Compound	Symmetry	Functional	Result
Mo₄SiB	P4/mcc, #124	r²SCAN	boron electric field gradient (Vzz) 1.15 ×10²¹ V/m²; electric field gradient asymmetry η at the boron nucleus 0.00; modulus of the boron nuclear quadrupole coupling e²Qq/h 1.13 MHz; highest B NQR frequency 0.565 MHz
β-Mg₂SiO₄	-	r2SCAN shifted to the HSE06 gap	E_onset (direct absorption, α = 1/μm) 6.82 eV; calculated blueshift of the absorption onset from the bandgap 0.19 eV; E_onset (direct absorption, α = 10/μm) 8.05 eV; direct-transition absorption coefficient α(589 nm) 0.00 per μm; theoretical maximum power conversion efficiency of a 0.5 μm thick solar cell from direct absorption 0.0 %